- anatase TiO2 (space group I41/amd), Al on Ti's site next to N on O's site, in its lowest form at each charge: HSE (remark: an unsure charge correction; the pair may not be bound; not checked against measurements) formation energy relative to the unstrained crystal at +1.5% hydrostatic volume strain, charge -2, Fermi energy at the valence band edge 5 meV, ΔE_form (+2% biaxial strain, (001) plane, q = -2, E_F at VBM) -252 meV, formation enthalpy change of the defect in charge state -2 with uniaxial loading along [100] to +1% strain, preferred orientation, Fermi energy at the valence-band edge -66 meV
- diamond-cubic Ge (space group Fd-3m), B on Ge's site next to interstitial F, in its lowest form at each charge: HSE (remark: the pair may not be bound; a charge isn't stable at this strain) formation energy relative to the unstrained crystal at +1.5% hydrostatic volume strain, charge -2, Fermi energy at the valence band edge 94 meV, E_f(ε) − E_f(0) for charge state q = -2 with E_F at the VBM, biaxial strain ε = +2% in the (001) plane, most favorable orientation -209 meV, formation enthalpy change of the defect in charge state -2 with uniaxial loading along [110] to +1% strain, preferred orientation, Fermi energy at the valence-band edge -54 meV